Calculated properties

compound, symmetry, system, functional, computed band gap [eV]
SnGeSe2, Pmc21, "sheet, 2 layers", DFT (LDA), 0.71
trigonal MgCdSe2(11-20), No. 156, 4.3 Å film, DFT-PBE, 2.58